Simulation summary

compound	space group	case	theory	remark	result
amorphous 4:2:3 indium-gallium-zinc oxide	-	O atom (neighbours Ga at 1.90 Å (which has 4 O), Ga at 1.99 Å (4 O), In at 2.19 Å (5 O), In at 2.54 Å (5 O); 2.11 Å from the defect) at an O vacancy (charge +2; the missing O was bonded to 3 In; nearest metals In at 2.3 Å, In at 2.4 Å, In at 2.7 Å, Ga at 3.0 Å and Zn at 3.1 Å)	r2SCAN	not checked against measurements; a learned potential made the glass; includes a lasting rearrangement of the glass; without the cell's charged background, about 0.2 eV higher per unit of positive charge; with the core hole its sign may differ	O 1s binding energy shift without final-state effects, relative to the O average in the defect-free film 0.69 eV; O 1s binding energy shift without final-state effects, relative to the same atom in the absence of the defect 0.80 eV
Al₇BN₈	Cm	substitutional As impurity at the Al site (As_Al), alloy with ordered site occupancy, 4b crystallographic site with 4 adjacent nitrogen atoms, 1.90 Å away on average	r²SCAN with HSE06 band edges	such peaks were too low in GaN	luminescence peak if a centre of charge 0 captures a hole radiatively 1.90 eV